Calculated properties

orthorhombic Pb₂MgSe₂Te in Imm2, +1.5% biaxial strain in the (010) plane, other dimensions held | MACE-MPA-0 (machine-learned potential) | total energy per atom referenced to zero strain: 4.601 meV atom⁻¹ | average in-plane stress (tensile positive): 1.614 GPa